{"compound": "amorphous Zr₀.₆₇Al₀.₃₃O₀.₇₅₂N₀.₇₂₂", "method": "r2SCAN+rVV10", "remark": "a learned potential made the glass", "electronic contribution to the dielectric constant": 5.62, "static dielectric constant ε0": 23.8}
{"compound": "amorphous Zr₁₆.₆₇Ti₁₆.₆₇O₆₆.₆₇", "method": "r2SCAN+rVV10", "remark": "a learned potential made the glass", "electronic contribution to the dielectric constant": 5.14, "static dielectric constant ε0": 26.2}
{"compound": "amorphous 68.8HfO₂–20.1ZrO₂–5.8Y₂O₃–5.3TiO₂ (mol%)", "method": "r2SCAN+rVV10", "remark": "a learned potential made the glass", "electronic contribution to the dielectric constant": 4.46, "static dielectric constant ε0": 20.2}
{"compound": "amorphous 42.5SiO₂–42.5SrO–14.9Al₂O₃ (mol%)", "method": "r2SCAN+rVV10", "remark": "a learned potential made the glass", "electronic contribution to the dielectric constant": 2.66, "static dielectric constant ε0": 8.67}
{"compound": "amorphous 46.5ZnO–16.3In₂O₃–20.9HfO₂–16.3GeO₂ (mol%)", "method": "r2SCAN+rVV10", "remark": "a learned potential made the glass", "electronic contribution to the dielectric constant": 4.07, "static dielectric constant ε0": 15.2}
{"compound": "amorphous 59.9SiO₂–19.8La₂O₃–20.4TiO₂ (mol%)", "method": "r2SCAN+rVV10", "remark": "a learned potential made the glass", "electronic contribution to the dielectric constant": 3.30, "static dielectric constant ε0": 12.7}
{"compound": "amorphous 65.3Al₂O₃–34.7ZrO₂ (mol%)", "method": "r2SCAN+rVV10", "remark": "a learned potential made the glass", "electronic contribution to the dielectric constant": 3.29, "static dielectric constant ε0": 12.9}
{"compound": "amorphous Ga52Ge28W20 oxide", "method": "r2SCAN+rVV10", "remark": "a learned potential made the glass; the cells have voids", "electronic contribution to the dielectric constant": 3.16, "static dielectric constant ε0": 9.61}
{"compound": "amorphous 66.7SiO₂–20P₂O₅–13.3K₂O (mol%)", "method": "r2SCAN+rVV10", "remark": "a learned potential made the glass", "electronic contribution to the dielectric constant": 2.20, "static dielectric constant ε0": 5.27}
{"compound": "amorphous Al₀.₅Si₀.₅O₁.₅₇₂N₀.₁₁₈", "method": "r2SCAN+rVV10", "remark": "a learned potential made the glass", "electronic contribution to the dielectric constant": 2.59, "static dielectric constant ε0": 6.54}
{"compound": "amorphous Al oxynitride with 39% N", "method": "r2SCAN+rVV10", "remark": "a learned potential made the glass", "electronic contribution to the dielectric constant": 3.35, "static dielectric constant ε0": 9.07}
{"compound": "amorphous Al₀.₄₈Zr₀.₃₁La₀.₂₁O₁.₃₅₂N₀.₂₀₂", "method": "r2SCAN+rVV10", "remark": "a learned potential made the glass", "electronic contribution to the dielectric constant": 4.06, "static dielectric constant ε0": 18.6}